With LDA, we obtain for tetragonal TiReFeNi (space group P4mm) (remark: doubtful) a net spin moment of 0.21 μB per atom.
Calculations on L12 Fe3Pd (space group Pm-3m) with revPBE yield a net spin moment of 2.12 μB per atom.
Calculations on monoclinic Fe3NiP4 (space group Pm) with SevenNet-l3i5 (machine-learned potential) yield a volume of 11.5 A^3/atom.
With SevenNet-0 (machine-learned potential), we obtain for rhombohedral Zn2SnGeO6 (space group R3) (+1% biaxial strain in the (0001) plane) an E_strained − E_unstrained of 2.375 meV per atom and a ⟨σ∥⟩ (tension positive) of 3.474 GPa.